Formula & Space group & Case & Theory & Remark & Result \\
\hline
low quartz (SiO2) & - & substitutional Re on the Si site (Re_Si), +2 charge state, S = 1/2, symmetry close to C2 & DFT-HSE06 & - & spin population summed over all O atoms 0.33 electrons; spin population summed over all Re atoms 0.66 electrons; spin population summed over all Si atoms 0.01 electrons \\
baddeleyite (ZrO2) & - & substitutional Rh on the Zr site (Rh_Zr), 0 charge state, S = 1/2, symmetry close to C1 & DD-PBE0 on HSE06 geometries & - & spin population summed over all O atoms 0.30 electrons; spin population summed over all Rh atoms 0.69 electrons; spin population summed over all Zr atoms 0.01 electrons \\
ZrSiO4 & I41/amd & P–P defect pair (P_Si–P_Si), spin-1/2 center with charge +1, near-Cs symmetry & PBEsol on HSE06 geometries & this charge is never the stable one & spin population summed over all O atoms 0.21 electrons; spin population summed over all P atoms 0.01 electrons; spin population summed over all Si atoms 0.02 electrons; spin population summed over all Zr atoms 0.76 electrons \\
cassiterite (SnO2) & - & substitutional W on the Sn site (W_Sn), charge +1, spin 1/2, about D2h symmetry & DFT-HSE06 & sensitive to the k-mesh & spin population summed over all O atoms 0.17 electrons; spin population summed over all Sn atoms 0.07 electrons; spin population summed over all W atoms 0.76 electrons \\
cubic Y2O3 & Ia-3 & substitutional Sc on the Y site (Sc_Y), S = 1/2 center of charge +1 and roughly C1 symmetry, on the Y site coordinated by 6 O at 2.28 Å on average & DFT-HSE06 & - & spin population summed over all O atoms 1.03 electrons; spin population summed over all Sc atoms -0.01 electrons; spin population summed over all Y atoms -0.02 electrons \\
tetragonal SrTiO3 & I4/mcm & Re on Ti's site, charge 0, spin 3/2, about C4h symmetry & DFT-HSE06 & some of the distortion may be the host's own & spin population summed over all O atoms 0.65 electrons; spin population summed over all Re atoms 1.96 electrons; spin population summed over all Sr atoms 0.02 electrons; spin population summed over all Ti atoms 0.37 electrons \\